First-principles data

Formula & Space group & System & Method & HSE06+SOC band gap of the bands used [eV] \\
\hline
La2CdO4 & Fd-3m & - & r2SCAN's bands fitted to HSE06's (with spin-orbit coupling) & 3.34 \\
rhombohedral Sn$_2$Rb$_2$O$_3$ & R$\bar{3}$m, #166 & - & r2SCAN's bands fitted to HSE06's (with spin-orbit coupling) & 1.55 \\
tetragonal Ga$_2$Cd$_4$HgSe$_8$ & I$\bar{4}$m2, #119 & temperature: 600, bands: hse06, carriers: electrons, doping: 19 & r2SCAN's bands fitted to HSE06's (with spin-orbit coupling) & 1.40 \\
hexagonal tripotassium arsenide (K$_3$As) & P6$_3$/mmc, #194 & - & r2SCAN's bands fitted to HSE06's (with spin-orbit coupling) & 0.83 \\
Zn2GaO2N & Cmc21 & temperature: 600, bands: hse06, carriers: electrons, doping: 19 & r2SCAN's bands fitted to HSE06's (with spin-orbit coupling) & 2.36 \\
monoclinic Mg$_2$GeSiN$_4$ & Pc, #7 & temperature: 600, bands: hse06, carriers: electrons, doping: 19 & r2SCAN's bands fitted to HSE06's (with spin-orbit coupling) & 4.88 \\
triclinic In$_2$O$_5$P & P$\bar{1}$, #2 & - & r2SCAN's bands fitted to HSE06's (with spin-orbit coupling) & 3.45 \\
tetragonal Ga$_3$CuP$_2$Se$_2$ & P$\bar{4}$m2, #115 & - & r2SCAN's bands fitted to HSE06's (with spin-orbit coupling) & 1.53 \\